Calculated properties

Calculations on Rb2LiAlF6 [P-3m1] with HSE yield an atomic volume of 15.2 Å³ per atom.